First-principles data

- unsupported (100) nanosheet comprising 8 cationic layers of t-ZrO2 (P42/nmc), indexing cell 3.6 Å × 3.6 Å × 5.2 Å, O-to-NH substitution density of 3 per 37 Å² per side: PBEsol on r2SCAN+rVV10 geometries (remark: not checked against measurements; it may have no barrier to the lower form; only metastable) E_surf (mean of both faces, relative to the crystal and free NH3 and H2O at 0 K) 2.57 J m-2, ΔE vs. bulk m-phase (P21/c) and free NH3 and H2O at 0 K 829.7 meV per cation
- c-[CH(O)CHCHCHCH]* + O* → c-[CCH(O)CHCHCH]* + OH* on Ru(10-15): rev-vdW-DF2 (remark: not checked against measurements) reaction energy with each species adsorbed separately 0.24 eV
- MnP-type NiSi, aluminum replacing nickel: r²SCAN (remark: not checked against measurements) Ω_rel 7.4 Å3, dE_f/dε for biaxial strain in the (001) plane, tension positive -123 meV/%, strain coefficient of the formation energy for uniaxial stress along [100], tension positive -4 meV/%
- the reaction N2* → 2 N* on Mo(110) precovered with 23.2 B per nm², 1.12 nm² cell: harmonic transition-state theory on rev-vdW-DF2 (remark: this method missed its lab check on clean surfaces' barriers) 200 °C forward rate constant, log10(k/s⁻¹) 11.6, 300 °C forward rate constant, log10(k/s⁻¹) 11.9, 400 °C forward rate constant, log10(k/s⁻¹) 12.1, lg(k_rev/s⁻¹) at 300 °C, site-normalised, unit coverages -7.2, log10 of the reactive sticking probability at 300 °C -1.6
- α-cristobalite SiO2(101) with 4.9 Q³ silanols/nm², C atom (in C7H11Ru; bonded to 3 H and C; one of 2 alike) of the adsorbed product of the step O-H* + Ru(EtCp)(dmpd) → O-Ru(dmpd)* + EtCpH (dmpd = 2,4-dimethylpentadienyl), adsorption density 0.61 nm⁻²: PBEsol ΔSCF on r2SCAN+rVV10 geometries (remark: its lab check passed, but had no case like this; the product may have lower forms) C 1s XPS peak position on a binding-energy scale zeroed at the adsorbate-free surface's vacuum level and calibrated with one measured line 290.44 eV
- m-HfO2 (100) slab in vacuum (P21/c, 6 cation layers), 1 H2O adsorbed on each surface per 27 Å² cell: r2SCAN+rVV10 (remark: not checked against measurements) longitudinal surface stress along the 5.18 Å edge of the surface cell (negative if compressive) 0.90 N/m, surface stress perpendicular to the 5.18 Å cell edge (tensile positive) -0.03 N/m, magnitude of the surface shear stress along the 5.18 Å cell edge 0.04 N/m
- cleavage of a bond to H in SiHOCH(CH2N(CH3)2)(CH3)* forming SiOCH(CH2N(CH3)2)(CH3)* and H* on copper (111): rev-vdW-DF2 (remark: not checked against measurements) reaction energy with each species adsorbed separately 0.16 eV
- O-site Cl in amorphous In-Ga mixed oxide ([In]:[Ga] = 2:1), site: O, original coordination: 2 Ga (1.85, 1.87 Å) + 1 In (2.30 Å), Fermi level: CBM, reference states: ½Cl2 and ½O2: HSE06 (remark: a learned potential made the glass; not checked against measurements; one site in one model; may include the glass's own relaxation; includes a lasting rearrangement of the glass) charged-state formation energy (q = -1) 2.96 eV
- Si, complex of a substitutional aluminum impurity and a substitutional zinc impurity, charge 0, spin 1/2, about Cs symmetry, nucleus: Zn with 3 Si at 2.32 to 2.39 Å and 1 Al at 2.88 Å, part of the defect, 2.39 Å from the atom with the most spin: PBEsol on HSE06 geometries (remark: the cell is far too small for this state) CQ(⁶⁷Zn) 55.3 MHz, ∫(ρ↑ − ρ↓) dV over the atom's Voronoi cell 0.059 electrons
- two-atom system of uncharged Ni and Cu in free space, lowest state found, referenced to the free atoms: scalar-relativistic PBE0 (remark: not checked against measurements) V(r = 0.6 Å) 653.3 eV, V(r = 0.7 Å) 379.9 eV, V(r = 0.8 Å) 229.1 eV, V(r = 0.9 Å) 137.9 eV, V(r = 1 Å) 82.72 eV, V(r = 1.1 Å) 49.87 eV
- Σ33 (225)[1-10] symmetric tilt grain boundary in fcc Rh: r²SCAN (remark: this method missed its lab check; a lower structure may exist) grain-boundary energy γGB 1.071 J m-2, interfacial excess volume per unit area 0.22 Å
- gas-phase protolysis Al(CH3CH(CH3)O)(CH3)2 + N2H4 → Al(NH2NH)(CH3)2 + CH3CH(CH3)OH: ωB97X-D3(BJ) r(Al–O) of the reacting bond in the first reactant 1.70 Å, Al-O Mayer BO (reacting bond, reactant 1) 1.14, atomic charge of Al in the first reactant from Hirshfeld population analysis 0.61 e, internuclear distance of the reacting H–N bond in the second reactant 1.02 Å, Mayer's bond order for the reacting hydrogen-nitrogen bond in the second-listed reactant 0.99
- gadolinium-doped wurtzite Ga0.75Sc0.25N (8.33% of cation sites), zero pressure, one Ga32Sc12Gd4N48 SQS, single-domain state: r²SCAN (remark: not checked against measurements) stress-form piezoelectric constant (e33) 1.77 C/m², stress-form piezoelectric constant (e31) -0.52 C/m², stress-form piezoelectric constant (e15) -0.27 C/m², e31,eff of a substrate-clamped thin film -1.42 C/m²
- Pca2₁ ZrO2 with Y on 6.25% and Ta on 6.25% of the cation sites, (001) layer strained biaxially by 0%, random alloy modelled by a single Zr28Y2Ta2O64 SQS, no domain walls, long axis as 1 and polarization direction as 3, fluorite taken as the nonpolar reference: LDA (remark: not checked against measurements) out-of-plane d33,f of a substrate-clamped film -4.92 pm/V
- ferroelectric t-BaTiO3(001) (P4mm) between (001)-oriented platinum plates with no voltage across them, 16 cation planes thick, ending in TiO2 below and BaO above, fcc Pt strained to fit the film, abrupt single-domain model, polarized toward the top interface: PBEsol on r2SCAN+rVV10 geometries (remark: the same calculation in HSE06 missed its lab check) electron injection barrier at the electrode from which the polarization points away 0.33 eV, Schottky barrier for electrons ΦBn (P toward the contact) 0.86 eV, Φp (P pointing away from the interface) 1.51 eV, hole injection barrier at the electrode to which the polarization points 0.97 eV
- gas-phase dissociative electron attachment e⁻ + AsHMe2 → AsMe2⁻ + H: ωB97M-V//ωB97X-D3(BJ) (remark: not checked against measurements) thermochemical threshold Eth(0 K) 2.39 eV
- gas-phase reaction In(iPr-amd)3 + H2O → In(OH)(iPr-amd)2 + HiPr-amd, iPr-amd: N,N'-diisopropylacetamidinato: transition-state theory on r2SCAN-D4//PBE0-D3(BJ) (remark: not checked against measurements; the saddle lies below the separated products; the barrier from the reactants' complex may be much higher) log10 of the pseudo-first-order rate coefficient (s⁻¹) at 200 °C under 100 Pa of the co-reactant 1.7, log10 of the pseudo-first-order rate coefficient (s⁻¹) at 300 °C under 100 Pa of the co-reactant 1.7, log10 of the pseudo-first-order rate coefficient (s⁻¹) at 400 °C under 100 Pa of the co-reactant 1.7
- the gas-phase ligand exchange Ir(acac)(cod) + BH3 → IrH(cod) + BH2OC(CH3)(CHC(CH3)(O)), acac: acetylacetonate, cod: 1,5-cyclooctadiene: r2SCAN-D4//ωB97X-D3(BJ) (remark: not checked against measurements) enthalpy of the singlet transition state for step 2 of 2 relative to the separated reactants at 298 K -63.1 kJ/mol
- gas-phase dissociative ionization e⁻ + SnMe2Br2 → SnMeBr2 + CH3⁺ + 2 e⁻: B2GP-PLYP-D3(BJ)//ωB97X-D3(BJ) (remark: not checked against measurements) thermochemical threshold Eth(0 K) 12.56 eV
- Al in place of Hf at the 180° domain wall on (110) in polar orthorhombic (Pca21) Hf0.5Zr0.5O2, with the tetragonal pattern reversed and the polar layers in register, cations ordered in planes that alternate along c, charge -1, defect at (0, 0, 0) of the non-polar parent's cell, one defect per 74 Å² of wall: HSE06 on r2SCAN+rVV10 geometries (remark: not checked against measurements; uncorrected for its images' field, which can attract the wall) defect binding energy at the domain wall, where positive values favor binding 0.098 eV, magnitude of ΔE between the domains on either side of the wall 0.000 eV
- gaseous O2⁻, doublet, anion of: oxygen: ωB97X-D3(BJ) Hirshfeld (stockholder) charge of each O atom -0.50 e, spin population (Hirshfeld) of each oxygen atom 0.50
- 4H-SiC, iron replacing silicon, 4H polytype, Si(h) site, q = +1, 1 unpaired electron, no phonon-carrier scattering, defect concentration 1×10²⁰ cm⁻³, directionally averaged: HSE06 (partly with r2SCAN force constants) + T-matrix and Boltzmann transport (remark: the same calculation in r2SCAN missed its lab check on dopants that give free carriers; the defect's scattering is probably a little low; leaves out scattering by the defect's spin or reorientation; from a small supercell, whose images affect the defect strongly) κL (300 K, boundary MFP 20 nm) 25.0 W/(m K), κL (300 K, boundary MFP 100 nm) 53.3 W/(m K), κL (300 K, boundary MFP 1000 nm) 104 W/(m K)
- TaI2 adsorbed on Si-terminated TaSi2(10-12): RPBE//rev-vdW-DF2 (remark: the same calculation in rev-vdW-DF2 missed its lab check; the surface itself rearranges) ΔEf (vs. Ta(s), HI(g), H2(g)) -2.20 eV
- W/W2C/W via interface, bcc (110) on both sides, with ≈10 Å of melt-quenched W2C, mean of 3 small-cell samples, bottom→top, close-packed rows parallel: r2SCAN + Landauer transport (remark: this method missed its lab check on sharp joins of pure metals; a learned potential made the glass; the film has reacted with the leads) RA product 3.27 fΩ m²